r2SCAN shifted to the HSE06 gap predicts that Zr2N2Se (P63/mmc) has a refractive index perpendicular to the c axis at 589 nm of 3.11 and a refractive index n$_{c}$ at 589 nm of 3.20.